DFT results

We ran rev-vdW-DF2 on Hf(NEtMe)4 adsorbed on bare Mo(110) (coverage 0.65 per nm², intact) and found that its shortest bond from adsorbate N to surface Mo is 2.30 Å.

We ran rev-vdW-DF2 on surface-bound NO on silicon-terminated Mo₅Si₃(110) and found that its shortest N–Mo bond length between adsorbate and surface is 1.98 Å, its shortest O–Si bond length between adsorbate and surface is 1.74 Å and its length of the N–O bond in the adsorbed state is 1.42 Å.

When surface-bound NO on silicon-terminated Mo₃Si(110) is calculated with rev-vdW-DF2, the shortest N–Mo bond length between adsorbate and surface is 1.84 Å and the length of the N–O bond in the adsorbed state is 1.18 Å.

When SiMe3(NMe2) adsorbed on bare β-Mo2N(001) (coverage 0.69 per nm², intact) is calculated with rev-vdW-DF2 (remark: the surface is metastable, as it has a lower form), the shortest bond from adsorbate N to surface Mo is 2.41 Å.

When N₂ on a tetragonal MoSi₂(110) surface terminated by both Mo and Si atoms is calculated with rev-vdW-DF2, the shortest N–Mo bond length between adsorbate and surface is 2.08 Å and the internal N-N bond length of the adsorbate is 1.12 Å.